Simulation summary

[RPBE on rescaled r2SCAN geometries] aluminum [Fm-3m], Mn_Al-N_i pair, 108-atom host supercell (remark: not checked against measurements; takes r2SCAN's k-mesh correction, which is too large for this functional; may not be converged with the k-mesh; only an order of magnitude, with no vibrational entropy): common logarithm of the equilibrium pair formation constant at 100 °C (pairs over the product of unbound solutes, each normalised per host atom, at infinite dilution) = 2.1, common logarithm of the equilibrium pair formation constant at 400 °C (pairs over the product of unbound solutes, each normalised per host atom, at infinite dilution) = 1.7
[GGA-PBEsol] rutile TiO2 with 2 Sc for Ti and 1 O vacancy in 8 formula units, lowest arrangement found, (110) film clamped to the lattice of SnO2, space group Cm, the ideal rutile cell's axes a ≤ b, single domain at 0 K and fixed strain (remark: the same calculation in r2SCAN+rVV10 missed its lab check; for one orientation of the dopants; the cell is polar, so this may be a frozen ferroelectric's response; undoped rutile TiO2 comes out much too soft): lowest principal value of the static dielectric constant κ = 29.9, intermediate principal static relative permittivity = 59.8, static dielectric constant εs (largest principal component) = 84.8
[r2SCAN+rVV10] bare Mo(110) slab, surface Mo atom (bonded to 10 Mo, and to Cl and Hf of the adsorbate; 0.1 Å above the adsorbate-free surface's top heavy atom; one of 3 alike) beside the adsorbed product of the step HfCl4 → HfCl3* + Cl*, 0.89 nm⁻² coverage (remark: the product may have lower forms): minimum Mo–Mo bond length = 2.67 Å, maximum Mo–Mo bond length = 3.21 Å, Mo–Cl(ads) bond length = 2.57 Å, Mo–Hf(ads) bond length = 3.05 Å
[GGA-PBEsol] NaCl-type SrO–BaO superlattice with (110) orientation, 3 and 1 cation planes in turn, stress-free, space group Pmmm, pseudocubic axes a ≤ b, single domain at 0 K and fixed strain (remark: not checked against measurements): average static dielectric constant = 36.7, out-of-plane static dielectric constant = 29.7, total (electronic + ionic) dielectric constant along a = 38.7, b-axis static dielectric constant = 38.7, εc(0) = 32.8